DFT results

With r²SCAN-D4//ωB97X-D3(BJ), we obtain for the gas-phase DEA reaction MoHF5 + e⁻ → MoF5⁻ + H (remark: not checked against measurements) a 0 K thermochemical threshold energy of -1.49 eV. With r²SCAN-D4//ωB97X-D3(BJ), we obtain for the gas-phase electron-impact dissociative ionization In(CF3) + e⁻ → In⁺ + CF3 + 2e⁻ (remark: not checked against measurements) a 0 K thermochemical threshold energy of 8.16 eV. Calculations on the gas-phase dissociative ionization e⁻ + InMe(iBu) → InMe + iBu⁺ (rearranged) + 2 e⁻ with CCSD(T)//ωB97X-D3(BJ) (remark: not checked against measurements) yield a 0 K thermochemical threshold energy of 7.53 eV. Calculations on the gas-phase dissociative electron attachment e⁻ + Mo(NMe2) → Mo⁻ + NMe2 with r²SCAN-D4//ωB97X-D3(BJ) (remark: not checked against measurements) yield a 0 K thermochemical threshold energy of 1.74 eV. Calculations on the gas-phase electron-impact dissociative ionization e + CHFClBr → CHClBr⁺ + F + 2e with B2GP-PLYP-D3(BJ)//ωB97X-D3(BJ) (remark: this method's mean absolute error is over its lab check's limit) yield a 0 K thermochemical threshold energy of 12.64 eV. Calculations on the gas-phase dissociative ionization e⁻ + SnH3(NH2) → SnH2(NH2) + H⁺ + 2 e⁻ with ωB97M-V//ωB97X-D3(BJ) (remark: not checked against measurements) yield a 0 K thermochemical threshold energy of 16.53 eV. With B2GP-PLYP-D3(BJ)//ωB97X-D3(BJ), we obtain for the gas-phase dissociative ionization e⁻ + ZrMeCl → ZrMe⁺ + Cl + 2 e⁻ (remark: not checked against measurements; a ground state's spin is unsure) a 0 K thermochemical threshold energy of 11.34 eV. With ωB97M-V//ωB97X-D3(BJ), we obtain for the O⁺ + CN⁻ ion-pair channel of gas-phase NCO under electron impact (parent molecule: the neutral radical of the isocyanato ligand) (remark: not checked against measurements; unsure, as CCSD(T) disagrees) a 0 K thermochemical threshold energy of 15.77 eV. Calculations on the gas-phase dissociative electron attachment e⁻ + AsH2Ph → AsHPh⁻ + H with B2GP-PLYP-D3(BJ)//ωB97X-D3(BJ) (remark: not checked against measurements) yield a 0 K thermochemical threshold energy of 1.50 eV. Calculations on the gas-phase ion-pair formation e⁻ + IrF(CO) → Ir(CO)⁺ + F⁻ + e⁻ with B2GP-PLYP-D3(BJ)//ωB97X-D3(BJ) (remark: not checked against measurements) yield a 0 K thermochemical threshold energy of 9.43 eV. Calculations on the gas-phase dissociative ionization e⁻ + SnMe3Br → SnMe2Br⁺ + CH3 + 2 e⁻ with r²SCAN-D4//ωB97X-D3(BJ) (remark: not checked against measurements) yield a 0 K thermochemical threshold energy of 9.60 eV. Calculations on the formation of the SbF2⁺/F⁻ ion pair in electron collisions with free SbF3 molecules with ωB97M-V//ωB97X-D3(BJ) (remark: not checked against measurements) yield a 0 K thermochemical threshold energy of 10.25 eV.